Calculated properties

amorphous SiO2 with 4.1 OH per nm², reaction O-[C4H12NSi]* + HfCl4 → O-HfCl3* + [C4H12NSi]Cl at a full inhibitor layer of bis(dimethylamino)dimethylsilane (bound by SiMe2(NMe2)2 + H* → SiC4H12N* + C2H7N; 2.1 per nm²), less one molecule per cell,, 1.45 nm² cell, gas at 10 Pa
functional: transition-state theory on rev-vdW-DF2//r2SCAN+rVV10
remark: not checked against measurements; one patch of a glass that a learned potential made; the reference layer relaxed to a lower form; the slab has a lower form; with estimated vibrations
log10 of the rate constant from the adsorbed state in s⁻¹ at 250 °C: -3.0